Nb2W3Mo4 (P-3m1), (11-20) surface, 6.7 Å film / r2SCAN / density of states within about 0.2 eV of the Fermi energy: 0.875 states/eV per atom
tetragonal V7Co (#139), (100) slab, 8.2 Å film / HSE12s / WF: 4.8 eV
tetragonal Ba4BiP (#123), neutral Ba monovacancy (V_{Ba}), 24-atom cell / HISS / density of states within about 0.4 eV of the Fermi energy: 0.479 states/eV per atom
hexagonal Y5Ge3 (#193), Sc-for-Y substitution (Sc_{Y}) (8-fold site), 1 in 20 / optB88-vdW / density of states within about 0.4 eV of the Fermi energy: 0.643 states/eV per atom
CoNi2, film, in (0001) orientation,, about 12 Å thick ({111} on the underlying cubic axes), with Pt for the outermost Ni / MVS / magnetic moment: 0.9 μ_B/atom
monoclinic Bi2STeCl2 (#8) / PET-OMAD-S+D3(BJ) (machine-learned potential) / atomic volume: 28 Å³/atom
cubic NiAlSn (#216) / LAK / density of states within about 0.4 eV of the Fermi energy: 0.315 states/eV per atom
CoNiCu3, film, in (11-20) orientation,, about 7 Å thick, with Ru for the outermost Co / HSE06 (remark: doubtful) / WF: 4.3 eV